Mn2CaF6 (I4/mmm) by r2SCAN+U → density 4.01 g/cm³
BiKO2 (Fdd2) by optB86b-vdW → calculated least direct gap 2.60 eV
AgNiSr (P21/m) by r2SCAN (remark: the magnetic order is undecided) → largest atomic moment 0.50 μB, magnetisation 0.05 T, size of the spin polarisation at Fermi level 16 %, lead of parallel spins over the best other order 0.0 meV per magnetic atom
Ge3N4 (R-3m) by r2SCAN → volume 11.2 Å³/atom
AgCr (P4/mmm) by r2SCAN → energy of formation 0.20 eV/atom
(001)-oriented Bi2InCdNa surface (P2/m) by r2SCAN+rVV10 → work function 3.63 eV
Al6CuPd3Fe2 (P-3m1) by PBEsol → bulk modulus 157 GPa
YMnGeO5 (C2/c) by r2SCAN → largest altermagnetic splitting 0.29 eV, mean altermagnetic splitting 0.066 eV, lead of the best altermagnetic order over the best other 0.2 meV per magnetic atom
CuNi3 (I4/mmm) by r2SCAN → volume 10.7 Å³/atom
NdCaLiF6 (P3) by r2SCAN → shear modulus 40 GPa, Young's modulus 102 GPa
VAsO4F (P212121) by r2SCAN+U+rVV10 → density 3.69 g/cm³, energy above competing phases 11 meV/atom
Ti2Mn3Si (R-3m) by r2SCAN → net moment 0.19 μB/atom